With RPBE, we obtain for a (1 1 2)-oriented Co3Pd4 surface (C2/m) an adsorption energy of C by RPBE of 2.18 eV.